Simulation summary

Within r2SCAN, TiPtZn (Cmcm) (on the lattice of HfPtZn) is found to have a phonon-limited resistivity at 300 K of 88.9 μΩ cm.

Within r2SCAN+rVV10, NbAuAl (P-6m2) (on the lattice of HfAuAl) is found to have a density of states within about 0.2 eV of the Fermi level of 0.547 states/eV per atom, a mean Fermi velocity of 2.769 10⁵ m/s, a Drude plasma energy (mean over directions) of 2.642 eV, a Drude plasma energy (in the basal plane) of 2.465 eV, a Drude plasma energy (along c) of 2.964 eV and a resistivity times mean free path, ρλ (mean over directions) of 21.51 10⁻¹⁶ Ω m².